Computed values

MoWV<sub>8</sub> (space group No. 2) was studied in r2SCAN meta-GGA, where its average bond length from W to its 8 closest atoms equals 2.614 angstrom.
Within EAM (force field), MoPd<sub>2</sub>Au<sub>2</sub> (space group No. 164) is found to have a compression modulus of 152 GPa.
Y<sub>2</sub>PdNiAl<sub>4</sub> (space group No. 38) (in the unit cell of Y<sub>2</sub>PdAuAl<sub>4</sub>) was studied in HSEsol, where its density of states N(E) averaged over approximately E<sub>F</sub> ± 0.2 eV equals 0.426 states/eV per atom.
Within HISS, SbSe<sub>2</sub>S<sub>3</sub>F (space group No. 1) is found to have a calculated energy gap of 1.50 eV.